At the N12 level, a 2D sheet of Hf₂ZrTiTe₈ in C2/m, No. 12 (2 layers) shows a DOS within ~0.2 eV of EF of 0.324 states/eV per atom.

According to r2SCAN meta-GGA, the (100) facet of iridium monoboride (IrB) in Cmcm, No. 63 (10.1 Å film) has a DOS within ~0.2 eV of EF of 0.258 states/eV per atom.